First-principles data

crystal	symmetry	case	theory	remark	result
NaSc2BiO6	R3	neutral Na-on-Bi antisite, 40-atom cell	GGA-PBEsol	-	net spin moment of the cell 4 μB; largest spin moment on one atom 0.602 μB
(010) monoclinic strontium tellurate surface	P2/c	12.1 Å slab	HSE06	-	surface energy 0.40 J/m2
(100) orthorhombic tantalum niobium phosphide Ta₃NbP₄ surface	Imm2	8.2 Å slab	HSEsol	-	density of states within about 0.2 eV of the Fermi level 0.206 states/eV per atom
monoclinic strontium monofluorophosphate	P2₁/c	-	LDA	-	calculated widest gap near the Fermi level 5.345 eV; calculated gap between filled and empty levels 5.345 eV
simple cubic polonium	-	-	GGA-PBEsol	-	density of states within about 0.2 eV of the Fermi level 0.562 states/eV per atom; mean Fermi velocity 16.42 10⁵ m/s
Y5Rh2Pt	Fmmm	neutral Pt-on-Rh antisite, 32-atom cell	r2SCAN+rVV10	-	density of states within about 0.4 eV of the Fermi level 0.780 states/eV per atom
tetragonal Co₄PdAl₅ intermetallic	P4/mmm	(101) facet, 5.5 Å slab	HSE06	-	density of states within about 0.2 eV of the Fermi level 0.249 states/eV per atom; spin polarisation near the Fermi level -4.40 %; largest spin moment on one atom 1.839 μB
orthorhombic cadmium mercury selenide CdHg₃Se₄	Pmn2₁	-	SevenNet-0+D3(BJ) (machine-learned potential)	-	formation energy -0.27 eV/atom
orthorhombic calcium tin sulfide CaSn₂S₄	Ama2	neutral antisite Sn on the S sublattice (4-fold site), 28-atom cell, μ_i = μ_i(pure element)	GGA-PBEsol	-	formation energy 2.25 eV
orthorhombic dicobalt silicide	-	Fe incorporated on the Si sublattice, 1/8 substitution	GGA-PBEsol	-	substitution energy 2.01 eV
monoclinic tungsten titanium molybdenum carbide WTi₃Mo₂C₆	C2/m	neutral C monovacancy (next to 2 Mo, 3 Ti and 1 W), 36-atom cell, μ_i = μ_i(pure element)	GGA-PBEsol	-	formation energy -0.17 eV
cubic TaNb₅ intermetallic	F4̄3m	-	r2SCAN+SOC	-	volume 18.6 Å³/atom
ZnGa2SiAs4	I-42m	-	rVV10	-	shear modulus (Hill average) 39.81 GPa; Young's modulus (Hill average) 98.27 GPa; elastic constant C11 99.16 GPa; elastic constant C12 42.15 GPa; elastic constant C13 43.77 GPa; elastic constant C33 97.05 GPa
cubic Sc₂PdAg intermetallic	Fm3̄m	(110) facet, 9.4 Å slab	HSE06	doubtful: it includes the strain energy of another functional's geometry	surface energy 1.21 J/m2
Ti3Zr2C2N3	C2/m	-	TM	-	density of states within about 0.2 eV of the Fermi level 0.329 states/eV per atom
(100) tetragonal rubidium nickel chloride Rb₂NiCl₅ surface	I4mm	10.5 Å slab	r²SCAN	-	ionization energy 6.83 eV
ScInS3	Cmc21	sheet, 2 layers	HSE06+D3	-	ionization energy 7.11 eV
tetragonal calcium copper phosphide Ca₂Cu₆P₅	I4/mmm	neutral P monovacancy (site 3 of 3), 26-atom cell, μ_i = μ_i(pure element)	GGA-PBEsol	-	formation energy 1.69 eV
monoclinic barium thallium niobium oxide Ba₂TlNbO₆	C2/m	P incorporated on the O sublattice (4-fold site), 1/24 substitution	r²SCAN	-	lattice constant a 10.43 Å; lattice constant b 6.069 Å; lattice constant c 6.006 Å; mean distance from the doped site to its nearest neighbour 2.353 Å; change in volume per atom 3.881 %
orthorhombic AuAg₂ intermetallic	Immm	(100) facet, 7.1 Å slab	HSE06	-	calculated band gap 0.00 eV
(010) monoclinic Ga₂PSb surface	C2/m	5.5 Å slab	r²SCAN	-	surface energy 0.64 J/m2
trigonal Ga₇InSe₆Te₂	P3m1	neutral native In interstitial, 48-site supercell	r2SCAN+D3(BJ)	-	largest shift of a host atom 0.423 Å
rock-salt magnesium selenide	Fm3̄m	In incorporated on the Mg sublattice, 1/27 substitution	r²SCAN	-	lattice constant a 5.492 Å; mean distance from the doped site to its 6 nearest neighbours 2.820 Å; change in volume per atom 1.026 %
Hf2AlN MAX phase	P63/mmc	neutral N-on-Al antisite, 32-atom cell, from the pure elements	rev-vdW-DF2	doubtful: it includes the strain energy of another functional's geometry	formation energy 1.01 eV
(110) cubic ruthenium platinum phosphide RuPtP surface	F4̄3m	11.8 Å slab	PET-MAD-S 1.6 (machine-learned potential)	-	surface energy 1.87 J/m2
Ir3InAl2	P4/mmm	-	r²SCAN	-	density of states within about 0.2 eV of the Fermi level 0.275 states/eV per atom
monoclinic As₆B₈PSb	Cm	neutral As monovacancy (site 4 of 6), 32-atom cell, μ_i = μ_i(pure element)	GGA-PBEsol	-	formation energy 5.55 eV
cubic niobium chromium carbide Nb₃Cr₃C	Fd3̄m	W incorporated on the Nb sublattice, 1/12 substitution	BEEF-vdW	-	density of states within about 0.4 eV of the Fermi level 0.884 states/eV per atom
hexagonal MgScNi intermetallic	P6̄2m	(101̄0) facet, 6.1 Å slab	r²SCAN	-	mean distance to the nearest neighbour 2.568 Å; distance between the film's outermost nuclei 4.593 Å; shortest distance between two atoms 2.510 Å
(010) monoclinic barium lanthanum silver sulfide BaLaAgS₃ surface	P2₁/m	8.5 Å slab	GGA-PBEsol	-	calculated smallest direct gap 1.884 eV
cubic NbNiSn intermetallic	F4̄3m	(110) facet, 10.5 Å slab	mBEEF	doubtful: it includes the strain energy of another functional's geometry	surface energy 1.49 J/m2
(112̄0) rhombohedral GeNTi₂ surface	R3̄m	6.0 Å slab	HSE06	-	calculated band gap 0.00 eV